With HSE06, we obtain for monoclinic WNb₃SeTe₇ (space group Cm) a density of states within about 0.4 eV of the Fermi energy of 0.499 states/eV per atom. Calculations on Cd replacing Sb in rhombohedral AmSb (space group R3̄m) (1 in 14) with r2SCAN (remark: doubtful) yield a density of states within about 0.4 eV of the Fermi energy of 2.073 states/eV per atom. Calculations on tetragonal NiCaSb₂ (space group P4/nmm) with HSE03 yield a density of states within about 0.4 eV of the Fermi energy of 0.451 states/eV per atom. With PBEsol, we obtain for hexagonal Mg₇Sb (space group P6̄m2) (remark: doubtful) a density of states within about 0.4 eV of the Fermi energy of 0.439 states/eV per atom. With HSE06, we obtain for tetragonal CuAuSrGe₂ (space group I4̄m2) a density of states within about 0.4 eV of the Fermi energy of 0.272 states/eV per atom. Calculations on tetragonal Al₂Hf₃ (space group P4₂/mnm) with PBEsol yield a density of states within about 0.4 eV of the Fermi energy of 0.928 states/eV per atom. Calculations on Cu replacing Ni (4-fold site) in orthorhombic Ga₄Ni₃IrY₂ (space group C222) (1 in 9) with PBEsol yield a density of states within about 0.4 eV of the Fermi energy of 0.601 states/eV per atom. Calculations on Y7Pt2Se2 (space group Imm2) with PBEsol yield a density of states within about 0.4 eV of the Fermi energy of 0.842 states/eV per atom.